| Formula | Symmetry | Case | Functional | Remark | Result |
|---|---|---|---|---|---|
| disordered bcc Mo₀.₇₅Ti₀.₂₅ alloy slipped on (110) by half the Burgers vector 1/2[11̄1] | - | without solute segregation | PBEsol on r2SCAN geometries | not checked against measurements | generalised stacking-fault energy (GSFE) 1317 mJ/m² |
| indium gallium oxide (amorphous, 2 In per 1 Ga) | - | Ga atom (bonded to 4 O; to 5 O without the defect; 3.17 Å from the defect) at an O vacancy (charge +2; the missing O was bonded to 3 In and 1 Ga; nearest metals Ga at 2.1 Å, In at 2.4 Å, In at 2.6 Å, Ga at 3.2 Å and In at 3.3 Å) | LAK on r2SCAN geometries | such values missed their lab check; a learned potential made the glass | quadrupole interaction constant C_Q of the ⁷¹Ga nucleus 31.1 MHz |
| Si₃Ge:As (P-4m2, [As] = 2.5×10²⁰ cm⁻³, 2.08% of Ge sites) | - | periodically doped ordered alloy, neutral impurities, r2SCAN cell parameters from before doping, excluding SOC | TASK on r2SCAN geometries | not checked against measurements | EF − EC (rigid-band approximation, undoped host at the same electron concentration) 0.297 eV; rigid-band density of states at the Fermi level of the undoped host at the same electron concentration 2.2e+21 per eV per cm³ |
| SrHg3 | P63/mmc | r2SCAN structure | r2SCAN + Boltzmann transport with a constant mean free path | this method missed its lab check | Hall carrier density at 295 K from the absolute value of the average Hall coefficient 3.80 ×10²² cm⁻³; Hall mobility per nanometre of carrier mean free path (T = 295 K) 1.18 cm² V⁻¹ s⁻¹ |
| amorphous ZrSiO4 | - | reaction Si-O + H2O → Si-OH + H-O of one molecule with one Si-O bond, at one 1.64 Å bond picked for a low transition state, with the attacked Si bonded to 4 O, and the leaving O to 1 Si and 2 Zr at angles of 100° and 137° to the bond | PBE0-D3(BJ) on r2SCAN+rVV10 geometries | not checked against measurements; a learned potential made the glass; other bonds change too; the search is unsure in glasses with a metal | pre-reaction complex (PRC) formation energy from the free gas molecule and the empty glass host -1.08 eV |
| Cl adsorbed at 15.9 nm⁻² on Ru(0001) bearing a 0.25 ML (2×2) adlayer of hcp-site O | - | in-plane supercell area: 1.01 nm2 | RPBE//r2SCAN+rVV10 | a rebuilt layer, which a real surface needn't reach; r2SCAN+rVV10 missed its lab check on level shifts | E_vac − EF 5.68 eV; work-function difference, modified minus unmodified surface 0.68 eV |
| amorphous Si₃N₄ with 4.3×10¹⁴ cm⁻² NH₂ and 4.3×10¹⁴ cm⁻² NH | - | 1,2,4-triazole adsorbed, 1.16 nm² periodic slab model | transition-state theory on r2SCAN+rVV10 | not checked against measurements; one patch of a glass that a learned potential made; the slab has a lower form | Ea(molecular desorption, 250 °C) in the Arrhenius rate law 0.98 eV; log10 A (s⁻¹), molecular desorption, 250 °C 17.2; common logarithm of k_des in s⁻¹ for the molecularly adsorbed species leaving intact at 150 °C 5.4; common logarithm of k_des in s⁻¹ for the molecularly adsorbed species leaving intact at 250 °C 7.7; common logarithm of k_des in s⁻¹ for the molecularly adsorbed species leaving intact at 350 °C 9.2; common logarithm of k_des in s⁻¹ for the molecularly adsorbed species leaving intact at 450 °C 10.3 |
| H-decorated Si dangling-bond defect (two Si-Si back bonds, one Si-O back bond) close to the Si(001)-HfO₂ interface | - | 0.6 Å from the bottom HfO₂/Si(001) interface (interface 2), on the Si side | r2SCAN | one site in one model; a lower structure may be missing; the same calculation in HSE06 missed its lab check | energy released on binding a free H atom, with the defect in charge state 0 both before and after 3.61 eV; BE relative to gas-phase atomic H (EF − EV = 0 in Si, positive = favorable binding) 3.60 eV; BE relative to gas-phase atomic H (EF = (EC + EV)/2 of Si, positive = favorable binding) 3.61 eV; BE relative to gas-phase atomic H (EC − EF = 0 in Si, positive = favorable binding) 3.60 eV |
| Ni(acac)2 adsorbed on Ni/Si-terminated NiSi(111) precovered with 2.6 H per nm² | - | 1.54 nm² cell, acac: acetylacetonate | optB88-vdW//rev-vdW-DF2 | the same calculation in rev-vdW-DF2 missed its lab check on clean surfaces | Ead (negative = bound) -2.26 eV |
| a 6-atom Ir cluster on bare ZrN(100) | - | unreacted with the surface | RPBE | the same calculation in r2SCAN+rVV10 missed its lab check; the program warned about an electronic state; the flat form isn't level | energy of the heaped or upright form less the flat-lying form -1.18 eV |
| IGZO (InGaZnO₄) | P2/m | interstitial N (Nᵢ), Ga and Zn ordered in rows, charge +1, spin 1, about Cs symmetry, nucleus: Ga with 5 O at 1.87 to 2.11 Å, 2.59 Å from the atom with the most spin | r2SCAN on HSE06 geometries | this charge is never the stable one; the isotropic part lacks core polarization; in a test radical the isotropic part was over 25% off the all-electron value | Fermi contact term for ⁶⁹Ga 22.4 MHz; b(⁶⁹Ga) (axial hf term, A∥ = a + 2b) 2.28 MHz |
| intermediate in the aqueous cleavage of the Si-O bond of Si(CH=CH2)(OH)2-OSiH3 (a cluster model of a low-k film or a silane's monolayer) by water | - | 3 further explicit waters, in pure water, associative path; at this point: adduct | B3LYP-D4/C-PCM | - | Si–O_LG distance (LG: leaving group) 1.762 angstrom |